DFT results

- amorphous indium gallium oxide with an atomic In:Ga ratio of 1:5, O atom (bonded to 3 In and 1 Ga; 2.68 Å from the defect) at interstitial H (charge -1; as H on metal; nearest metals Ga at 1.5 Å, In at 2.2 Å, Ga at 2.7 Å, Ga at 3.1 Å and Ga at 3.2 Å): r2SCAN (remark: such values missed their lab check; a learned potential made the glass; usually not the lowest form at this charge) electric quadrupole coupling constant C_Q of the O-17 nucleus 2.98 MHz, EFG tensor asymmetry 0.44
- amorphous gallium zinc oxide with an atomic Ga:Zn ratio of 1:1, O atom (bonded to 1 Ga and 2 Zn; 3.15 Å from the defect) at an O vacancy holding one H (charge -1; as H on metal; the missing O was bonded to 1 Ga and 3 Zn; nearest metals Zn at 1.7 Å, Zn at 1.9 Å, Ga at 2.2 Å, Zn at 2.6 Å and Ga at 3.2 Å): HSE06 on r²SCAN geometries (remark: such values missed their lab check; a learned potential made the glass; metals trap two of the electrons) electric quadrupole coupling constant C_Q of the O-17 nucleus 4.88 MHz